DFT results

Q: What does r²SCAN give for Sc8RhZn2 (C2/m)?
A: The 11 component of the elastic stiffness tensor in Voigt notation is 113 GPa, the 12 component of the elastic stiffness tensor in Voigt notation is 50.7 GPa, the 13 component of the elastic stiffness tensor in Voigt notation is 58.6 GPa, the 22 component of the elastic stiffness tensor in Voigt notation is 111 GPa, the 23 component of the elastic stiffness tensor in Voigt notation is 51.0 GPa and the 33 component of the elastic stiffness tensor in Voigt notation is 114 GPa.

Q: What does r²SCAN give for Ti4CrRu3 (P4/mmm)?
A: The 11 component of the elastic stiffness tensor in Voigt notation is 386 GPa, the 12 component of the elastic stiffness tensor in Voigt notation is 102 GPa, the 13 component of the elastic stiffness tensor in Voigt notation is 108 GPa, the 33 component of the elastic stiffness tensor in Voigt notation is 361 GPa, the 44 component of the elastic stiffness tensor in Voigt notation is 88.2 GPa and the 66 component of the elastic stiffness tensor in Voigt notation is 87.2 GPa.

Task: estimate the r²SCAN result for ScHf₂TiN₄ (P2/m).
Answer: 46 component of the elastic stiffness tensor in Voigt notation 19.8 GPa

Q: What does r2SCAN+U give for Ag7FeF12 (R-3)?
A: The 15 component of the elastic stiffness tensor in Voigt notation is 1.1 GPa.